Computed values

intermediate (IM) on the aqueous-phase pathway for In–N bond breaking by HF in the In(OH)2(H2O)-NHIn(OH)2(H2O) cluster model of InN, 3 further explicit waters, etchant at 1 mol/L, a path on which the metal first binds the new group; at this point: with the bond whole and a new group other than water on the metal / B3LYP-D4/C-PCM / entering group–reaction centre–leaving group bond angle 174 degrees